galena (PbS) (#225), (110) surface, d_slab = 4.2 Å by PBEsol -> ionisation energy 4.89 eV; vs observed: PbS (Fm-3m): ionisation energy 5 eV (photoemission threshold)
TiTaWMo(010) surface (#35), d_slab = 6.8 Å by LDA -> average distance from each atom to its closest neighbor 2.668 Å, slab thickness between the outermost nuclei 4.619 Å, shortest interatomic distance 2.641 Å